Calculated properties

formula; symmetry; case; functional; remark; result
TiAl5 (010); #12; 17.1 Å thick; MACE-MPA-0 (machine-learned potential); -; surface energy 1.0 J/m²
ordered W0.5Mo0.5Si0.5Ge1.5; #8; -; MACE-MPA-0 (machine-learned potential); -; formation energy -0.1 eV per atom
Ta4Ir5Zn (101); #123; 11.4 Å thick; PET-OMat-S (machine-learned potential); -; surface energy 2.5 J/m²
α-uranyl oxide; #164; Cl(O) center (2-fold site), on 1 of 27 sublattice sites; revM11; -; "net spin moment of the cell 1 μB; largest spin moment on one atom 1.016 μB"
alpha-lithia; -; Be(Li) center, on 1 of 32 sublattice sites; PBEsol; doubtful; substitution energy 2.6 eV
HfMoSn2Se8; #12; -; r2SCAN+rVV10; -; volume 25 Å³ per atom
Ta3RuSe8; #8; Bi(Se) center (site 3 of 4), on 1 of 16 sublattice sites; MS-PBEl; doubtful: the cells may differ in a second way, such as a distortion that only some of them made, so their differences needn't come from the stated change; density of states within about 0.4 eV of the Fermi level 0.366 states/eV per atom
Pd3AgCu2; #164; neutral Pd(Ag) center, 54-atom simulation cell; PBEsol; -; density of states within about 0.4 eV of the Fermi level 0.596 states/eV per atom
HfZr2S5Te; P1; -; rev-vdW-DF2; -; formation energy -1.6 eV per atom
Ba2LaO3; -; film, in (001) orientation,, ca. 12 Å thick, in the ordered crystal's own setting, outermost Ba sites occupied by Ca; r2SCAN; -; work function 2.9 eV
AuIn3SnSb; #25; -; HISS; -; density of states within about 0.4 eV of the Fermi level 0.418 states/eV per atom
Zr2NbSe6; -; isolated sheet; MS0; -; work function 5.1 eV
Pt2AgSe3; #164; neutral Se(Pt) center (6-fold site), 36-atom supercell, elemental reference states; AM05; doubtful: it includes the strain energy of another functional's geometry; formation energy 0.6 eV
Au3Ag2Zn2; C2/m; Al substituting for Zn, 1 in 8; HSE06; doubtful: it includes the strain energy of another functional's geometry; substitution energy -0.2 eV
zincblende mercuric selenide; -; Sn(Hg) center, on 1 of 16 sublattice sites; MACE-MPA-0 (machine-learned potential); -; substitution energy 0.1 eV
Y4Po3Te; #221; -; r2SCAN+SOC; doubtful: the cell and its end members may not have kept one structure; energy of mixing from YPo and YTe in the Fm-3m structure 7.577 meV/atom
Zr3Ti4NiSi8; Pm; neutral Ni interstitial, 32-atom cell, from the pure elements; LDA; doubtful: it includes the strain energy of another functional's geometry; formation energy -1.0 eV
CuIn; C2/m; Pb substituting for In (next to 6 Cu and 6 In), 1 in 15; r2SCAN; -; substitution energy 0.9 eV
Hf5Sn3; #193; Nb(Hf) center (8-fold site), on 1 of 20 sublattice sites; r2SCAN+D3(BJ)-ATM+SOC; doubtful: it includes the strain energy of another functional's geometry; substitution energy 0.1 eV
Cd3Hg2Te5; Imm2; (100) surface, 9.2 Å film; HSE06; -; ionization energy 5.6 eV
Mg4GaSn; #123; -; PET-OMat-S (machine-learned potential); -; bulk modulus 40 GPa
ordered Ga0.2Al0.8As0.2Sb0.8 (010); #44; 10.7 Å thick; PBEsol; -; calculated smallest direct gap 0.778 eV
Ca2MgO3 (11-20); #164; 6.5 Å thick; r2SCAN; -; electron affinity 1.2 eV
V4SnC2Se; #187; -; HISS; -; calculated band gap 0.0 eV